Crystal; Case; Functional; Remark; Gibbs energy of the first transition state relative to the separated reactants (Si-O forms and 2 H transfers, 25 °C) [kJ/mol]
OH⁻ attack on Si(SiH3)2F-H (a cluster representing silicon) with Si–H cleavage in water; 3 additional explicit water molecules, 1 M etchant, associative mechanism; DLPNO-CCSD(T)/CBS//B3LYP-D4 plus ωB97M-V/SMD solvation; "this method missed its lab check; in ωB97M-V/SMD it lies below a neighboring minimum, so is no barrier from that side"; 39.3